Simulation summary

According to PBEsol, C6Si5V (P-4m2) (at 7.5 GPa) has a N(E) within ~0.4 eV of EF of 0.186 states/eV per atom.